[DFT-r2SCAN] Be2Zn2STe3 (P-4m2), Au substituting for Be, 1 in 8: lattice constant a = 4.036 Å, lattice constant c = 11.61 Å, mean distance from the doped site to its 4 nearest neighbours = 2.622 Å, change in volume per atom = 1.670 %
[r²SCAN+rVV10] Sb2AsS2 (C2/m, no. 12), Ni_Sb (3-fold site), 1/12 substitution: lattice constant a = 10.65 Å, lattice constant b = 3.935 Å, lattice constant c = 12.27 Å, mean distance from the doped site to its 3 nearest neighbours = 2.300 Å, change in volume per atom = -2.969 %
[DFT-HSE06] Cs3K2AgSb2 (C2/m, no. 12): lattice constant a = 10.91 Å, lattice constant b = 6.300 Å, lattice constant c = 10.56 Å, density = 4.038 g/cm³, mean distance to the nearest neighbour = 3.364 Å, mean distance from Ag to its 2 nearest neighbours = 2.704 Å
[DFT-r2SCAN] MnIr3Al2 (P-3m1, no. 164): lattice constant a = 4.248 Å, lattice constant c = 5.219 Å
[DFT-r2SCAN] SrPdSb (P63/mmc, no. 194), Ag_Pd, 1/12 substitution: lattice constant a = 4.557 Å, lattice constant c = 18.32 Å, mean distance from the doped site to its 3 nearest neighbours = 2.685 Å, change in volume per atom = 0.666 %
[DFT-r2SCAN] Ti4MoRh11 (P4/mmm, no. 123), dopant pair: middle: lattice constant a = 7.726 Å, lattice constant c = 7.570 Å, shortest distance between the two Mo atoms = 3.785 Å
[DFT-r2SCAN] Ti8CN3 (P-4m2, no. 115): lattice constant a = 4.158 Å, lattice constant c = 8.892 Å
[DFT-r2SCAN] Zn3In2Se6 (R3, no. 146), Zr_In (site 2 of 2), 1/6 substitution: lattice constant a = 7.022 Å, lattice constant c = 20.07 Å, mean distance from the doped site to its 4 nearest neighbours = 2.566 Å, change in volume per atom = 0.865 %
[DFT-HSE06] CsKMg2Sb2 (P4mm, no. 99): lattice constant a = 4.871 Å, lattice constant c = 8.874 Å, density = 3.661 g/cm³, mean distance to the nearest neighbour = 3.190 Å, mean distance from Sb to its 4 nearest neighbours = 2.930 Å
[DFT-r2SCAN] Bi3Sb2Te2 (C2/m, no. 12): lattice constant a = 15.77 Å, lattice constant b = 4.478 Å, lattice constant c = 7.539 Å, density = 7.485 g/cm³, mean distance to the nearest neighbour = 3.004 Å, β of the conventional cell = 110.2 °
[DFT-r2SCAN] NiSnSb (Pmn21, no. 31), Co_Ni, 1/8 substitution: lattice constant a = 3.495 Å, lattice constant b = 5.438 Å, lattice constant c = 6.532 Å, mean distance from the doped site to its 6 nearest neighbours = 2.535 Å, change in volume per atom = -0.525 %
[DFT-PBEsol] MoRu6Co3 (P3m1, no. 156), Ir_Co (next to 9 Co and 3 Mo), dopant: Ir, 16.7%: lattice constant a = 2.676 Å, lattice constant c = 20.82 Å, mean distance from the doped site to its 12 nearest neighbours = 2.662 Å, change in volume per atom = 1.368 %
[DFT-PBEsol] MgCd8 (I4/mmm, no. 139): lattice constant a = 9.279 Å, lattice constant c = 4.351 Å, density = 8.188 g/cm³, mean distance to the nearest neighbour = 3.082 Å, mean distance from Cd to its 12 nearest neighbours = 3.088 Å
[DFT-r2SCAN] Nb2MnIr3 (P2/m, no. 10): lattice constant a = 4.007 Å, lattice constant b = 3.767 Å, lattice constant c = 6.351 Å, density = 14.92 g/cm³, mean distance to the nearest neighbour = 2.721 Å, mean distance from Mn to its 12 nearest neighbours = 2.759 Å
[DFT-r2SCAN] InSbGeTe4, Cd_In in a sheet, 1/4 substitution: lattice constant a = 4.261 Å, height between the outermost atoms = 10.65 Å, mean distance from the doped site to its 6 nearest neighbours = 3.083 Å, change in area per atom = -0.241 %
[DFT-r2SCAN] Cu3AsS4 (I-42m, no. 121), Se_As, 1/4 substitution: lattice constant a = 5.278 Å, lattice constant c = 10.53 Å, mean distance from the doped site to its 4 nearest neighbours = 2.415 Å, change in volume per atom = 1.146 %
[DFT-r2SCAN] SrCu2B2O6 (I4/mcm, no. 140), Sb_Cu, 1/8 substitution (remark: not the ground state): lattice constant a = 8.995 Å, lattice constant c = 6.758 Å, mean distance from the doped site to its 4 nearest neighbours = 2.084 Å, change in volume per atom = 1.135 %
[DFT-r2SCAN] TaW (P-1): lattice constant a = 5.353 Å, lattice constant b = 5.598 Å, lattice constant c = 9.534 Å
[DFT-r2SCAN] Zn2SnAs3 (Cc, no. 9): lattice constant a = 7.093 Å, lattice constant b = 12.26 Å, lattice constant c = 7.051 Å, density = 5.445 g/cm³, mean distance to the nearest neighbour = 2.472 Å, β of the conventional cell = 109.3 °
[DFT-PBEsol] Ti2CoGa (P4/mmm, no. 123), Ru_Co, 1/8 substitution: lattice constant a = 2.792 Å, lattice constant c = 7.204 Å, mean distance from the doped site to its 12 nearest neighbours = 2.668 Å, change in volume per atom = 1.146 %
[DFT-r2SCAN] Y2Ir3GaSi4 (C222), Al substituting for Si (site 3 of 3), 1 in 12: lattice constant a = 5.897 Å, lattice constant b = 5.750 Å, lattice constant c = 10.03 Å, mean distance from the doped site to its 5 nearest neighbours = 2.570 Å, change in volume per atom = 0.976 %
[DFT-PBEsol] TbIrSi3 (I4mm, no. 107), Ni_Ir, 1/5 substitution: lattice constant a = 4.132 Å, lattice constant c = 9.670 Å, mean distance from the doped site to its 5 nearest neighbours = 2.248 Å, change in volume per atom = -1.606 %
[DFT-HSE06] KB2SbO6 (R-3, no. 148), Ti_Sb, 1/4 substitution: lattice constant a = 4.931 Å, lattice constant c = 18.11 Å, mean distance from the doped site to its 6 nearest neighbours = 1.933 Å, change in volume per atom = 0.103 %
[DFT-r2SCAN] Mg3YCu8 (Cm, no. 8), Ni_Cu (site 1 of 4), 1/24 substitution: lattice constant a = 8.605 Å, lattice constant b = 4.963 Å, lattice constant c = 8.714 Å, mean distance from the doped site to its 6 nearest neighbours = 2.528 Å, change in volume per atom = -0.446 %
[DFT-HSE06] K2PbO3 (Cmc21, no. 36), Bi_Pb, 1/6 substitution: lattice constant a = 10.71 Å, lattice constant b = 7.010 Å, lattice constant c = 6.027 Å, mean distance from the doped site to its 5 nearest neighbours = 2.186 Å, change in volume per atom = 0.854 %
[DFT-HSE06] alpha-Y2NCl3, O_Cl (3-fold site), 1/12 substitution: lattice constant a = 12.53 Å, lattice constant b = 6.650 Å, lattice constant c = 6.161 Å, mean distance from the doped site to its 3 nearest neighbours = 2.186 Å, change in volume per atom = -2.669 %
[DFT-r2SCAN] MgCdZn6O8 (Pm, no. 6): lattice constant a = 5.699 Å, lattice constant b = 3.273 Å, lattice constant c = 10.55 Å
[DFT-r2SCAN] CsAuZnTe2 (C2/m, no. 12), Cu_Zn, 1/6 substitution: lattice constant a = 6.582 Å, lattice constant b = 14.58 Å, lattice constant c = 7.242 Å, mean distance from the doped site to its 4 nearest neighbours = 2.630 Å, change in volume per atom = -1.075 %
[DFT-r2SCAN] BaSrPd2P2 (P-3m1): lattice constant a = 4.173 Å, lattice constant c = 9.233 Å, density = 5.961 g/cm³, mean distance to the nearest neighbour = 2.718 Å, shortest distance between two atoms = 2.409 Å
[rVV10] Fe3GeTe2 (P63/mmc): lattice constant a = 4.071 Å, lattice constant c = 16.64 Å; vs experiment: a = 3.991 Å (hexagonal)
[DFT-r2SCAN] IrCo5 (P-62m, no. 189), Fe_Co (next to 9 Co and 3 Ir), 1/30 substitution: lattice constant a = 4.401 Å, lattice constant c = 4.100 Å, mean distance from the doped site to its 12 nearest neighbours = 2.544 Å, change in volume per atom = 0.397 %
[DFT-PBEsol] Co2Ag2Cu3 (Cm, no. 8), Pd_Ag (next to 4 Ag, 5 Co and 3 Cu), 1/10 substitution: lattice constant a = 8.557 Å, lattice constant b = 2.632 Å, lattice constant c = 7.882 Å, mean distance from the doped site to its 12 nearest neighbours = 2.635 Å, change in volume per atom = -0.419 %